RPBE predicts that Pd on Al(111) in pseudomorphic registry (remark: the same calculation in r2SCAN+rVV10 missed its lab check on wetting; this method wrongly makes the bulk metal magnetic) has an incremental formation energy per atom of layer 1 vs. unstrained bulk metal (negative values indicate wetting) of -0.85 eV, a formation energy per atom of monolayer 2 relative to the unstrained bulk metal of 0.08 eV, a formation energy per atom of monolayer 3 relative to the unstrained bulk metal of 0.07 eV and a Δγ for the first monolayer, bulk-metal reference of -1.91 J/m².

r²SCAN gives an O atom (bonded to 2 In and 2 Ga; 3.55 Å from the defect) at an O vacancy (charge +2; the missing O was bonded to 1 In, 1 Ga and 2 Zn; nearest metals Zn at 2.6 Å, Zn at 2.9 Å, Ga at 3.1 Å, In at 3.1 Å and In at 3.4 Å) in a-In–Ga–Zn–O with cation ratio In:Ga:Zn = 3:1:2 (remark: such values missed their lab check; a learned potential made the glass; includes a lasting rearrangement of the glass) a C_Q (e²qQ/h) of ¹⁷O of 3.29 MHz and a η (EFG) of 0.62.

r²SCAN predicts that interstitial titanium in TiAl2 (space group Cmmm) (in a void, not a split interstitial, lowest of the non-dumbbell configurations sampled, b > a) has a point-defect relaxation volume from a 96-site supercell calculation of 27.7 Å^3.

r²SCAN gives platinum on a lattice site next to a hydrogen interstitial in diamond cubic Si (charge 0, Cs symmetry, local vibrational mode: the 2nd highest of 3, a bend or wag of H across its bond to Pt) an ω_harm of 574 cm⁻¹, a harmonic mode frequency ω (64-site supercell, Brillouin zone sampled at one point) of 578 cm⁻¹ and a harmonic frequency with ³⁰Si replacing ²⁸Si at a nearby Si site of 573 cm⁻¹.

dielectric-dependent range-separated hybrid r2SCAN gives free-standing 2H-MoTe2 monolayer with P at the Mo site (remark: such values missed their lab check) an E(+/0) - E_VBM of 0.42 eV, an E_CBM - E(+/0) of 1.48 eV, a charge-state transition energy E(+1/0) on the absolute vacuum scale of -4.97 eV, an E(0/−) - E_VBM of 1.10 eV, an E_CBM - E(0/−) of 0.81 eV and a charge-state transition energy E(0/-1) on the absolute vacuum scale of -4.30 eV.

ωB97M-V//PBE0-D3(BJ) predicts that the gas-phase reaction GeMe3(NHEt) → GeMe3(NH2) + C2H4 (remark: not checked against measurements) has a heat of reaction at 298 K (ΔH, negative if exothermic) of 65.3 kJ/mol, a ΔG_rxn at 298 K and 1 bar of 18 kJ/mol, a ΔG_rxn at 500 K and 1 bar of -16 kJ/mol and a ΔG_rxn at 700 K and 1 bar of -50 kJ/mol.

harmonic transition-state theory on optB88-vdW//rev-vdW-DF2 predicts that the reaction Ru(EtCp)2* → Ru(EtCp)* + (EtCp)* on Ru(10-11) (remark: the same calculation in rev-vdW-DF2 missed its lab check on barriers; the saddle is mainly another motion than the bond's breaking) has a log10(k1/s⁻¹), forward step, T = 200 °C of 0.0, a log10(k1/s⁻¹), forward step, T = 300 °C of 2.4, a log10(k1/s⁻¹), forward step, T = 400 °C of 4.0, a base-10 logarithm of the per-site reverse rate constant in s⁻¹ at 300 °C and unit coverages of -23.5 and a log10 γ at 300 °C, γ = reaction probability per gas-surface collision of -1.0.

harmonic transition-state theory on r2SCAN+rVV10//rev-vdW-DF2 gives the elementary step Si3H8(ads) + Cl(ads) → SiH3SiH2SiH2(ads) + HCl(ads) on CsCl-type RuSi(110) with Ru/Si termination (remark: the same calculation in rev-vdW-DF2 missed its lab check on barriers; an adsorbate has partly split) a base-10 logarithm of the per-site forward rate constant in s⁻¹ at 200 °C and unit coverages of 1.5, a base-10 logarithm of the per-site forward rate constant in s⁻¹ at 300 °C and unit coverages of 3.4, a base-10 logarithm of the per-site forward rate constant in s⁻¹ at 400 °C and unit coverages of 4.7 and a base-10 logarithm of the per-site reverse rate constant in s⁻¹ at 300 °C and unit coverages of 10.7.

HSE06 ΔSCF on r2SCAN+rVV10 geometries predicts that a C atom (in C6H18HfN3; bonded to 3 H and N; one of 6 alike) of the adsorbed product of the step Hf(NMe2)4 → Hf(NMe2)3* + NMe2* on clean InP(110) slab (surface concentration Γ = 0.68 nm⁻²) (remark: not checked against measurements; the product may have lower forms) has a C 1s ΔBE (ref.: C bound to 3 H and 1 N in gaseous Hf[N(CH3)2]4) of -0.09 eV.

rev-vdW-DF2 predicts that the reaction Al(C2H5)2Br* → Al(C2H5)Br* + C2H5* on Al/Sc-terminated Al3Sc(111) has a dTS(Al-C), breaking bond of 2.71 Å, a TS imaginary mode frequency with a frozen slab (absolute value) of 113 cm⁻¹, a Bader charge on the adsorbate in the transition state (net) of -1.19 e and a ZPE difference between transition state and initial state of 0.00 eV.

DD-PBE0 on HSE06 geometries gives a titanium vacancy in anatase TiO2 (charge 0, spin 1, about C1 symmetry, nucleus: Ti with 6 O at 1.77 to 2.47 Å, 3.36 Å from the atom with the most spin) (remark: the state is in doubt) an A_iso(⁴⁷Ti) of 0.01 MHz, a dipolar hyperfine constant T for ⁴⁷Ti (A∥ = a_iso + 2T) of -0.45 MHz, a ⁴⁷Ti quadrupolar coupling constant of 52.2 MHz and an integrated spin magnetization in the atom's Voronoi volume of 0.004 electrons.

PBEsol predicts that perovskite-phase SrTiO3 with La occupying 1 of the Sr sites and Sc occupying 1 of the Ti sites in 8 formula units (one quasi-random cell, stress-free, space group R3, pseudocubic axes a ≤ b ≤ c) (remark: not checked against measurements) has a cell length a of 3.912 Å, a lattice constant b of 3.912 Å, a lattice constant c of 3.912 Å, a volume per f.u. of 59.89 Å^3, a mean interoctahedral B–X–B bond angle of 166.1 ° and a maximum deviation from 90° of the angles between lattice vectors of 0.1 °.

r²SCAN predicts that interstitial nitrogen in wurtzite AlN (space group P6_3mc) (charge +1, Cs symmetry, local vibrational mode: the only one, mainly a stretch of N-N) has an ω_harm of 1499 cm⁻¹, a harmonic wavenumber after ¹⁴N → ¹⁵N isotopic substitution at the defect N atom of 1473 cm⁻¹ and a harmonic LVM frequency (¹⁵N instead of ¹⁴N on one atom 1.27 Å away from the defect nitrogen) of 1475 cm⁻¹.

r2SCAN+rVV10 predicts that a free-standing (100) slab of tetragonal (P42/nmc) ZrO2 with 8 cation layers (orientation given for a 3.6 × 3.6 × 5.2 Å bulk cell, each surface carrying 1 adsorbed HCl per 37 Å²) (remark: not checked against measurements; sensitive to the arrangement of H; the k-mesh can miss a band edge) has an ionization energy averaged over both surfaces of 8.04 eV, a mean of the top- and bottom-surface EAs of 3.58 eV and a calculated energy gap (counting any surface states) of 4.45 eV.

rev-vdW-DF2 predicts that the reaction TiCpCl3* → Ti(cyclo[CCHCHCHCH])Cl3* + H* on Si-terminated TiSi(210) (axes b < c < a) (remark: this method missed its lab check; the barrier may be too low, as DFT didn't follow the whole path) has an activation energy (Ea) relative to the adsorbed reactant state of 1.13 eV and an energy of the activated complex relative to the reactant in the gas phase of -0.95 eV.

HSE06 gives F on O's site in amorphous In-Ga-Zn oxide (In:Ga:Zn = 1:3:6) (at an O site originally bonded to Zn at 1.93 Å, Zn at 1.98 Å, Zn at 2.00 Å, Zn at 2.11 Å) (remark: a learned potential made the glass; not checked against measurements; one site in one model) an E_CBM - E(+/−) of -0.56 eV.